DFT results

Crystal	Space group	Case	Functional	Result
rhombohedral Ba₂AuN	R3̄m	-	HSE06	volume 28.6 A^3/atom
rhombohedral Pt₂Cu₄Al₉	R3	Pb_Pt center (site 2 of 2), 1-in-4 replacement	TM	DOS near EF (about ±0.4 eV) 0.284 states/eV per atom
MgSc4PdCu2	R-3m	(11-20) surface, 11.7 Å film	r²SCAN	mean nearest-neighbor separation 2.730 Å; slab thickness between the outermost nuclei 10.23 Å; separation of the closest pair of atoms 2.552 Å
VCrMoMn3	I4/mmm	-	SevenNet-l3i5 (machine-learned potential)	GH 53.16 GPa; Young's modulus (Voigt–Reuss–Hill average) 148.4 GPa; frequency of the highest optical mode at Γ in the computed cell 270.6 cm^-1; ν_VRH 0.396; longitudinal sound velocity vl (polycrystalline) 6.103 km s⁻¹; shear sound speed (polycrystalline) 2.533 km s⁻¹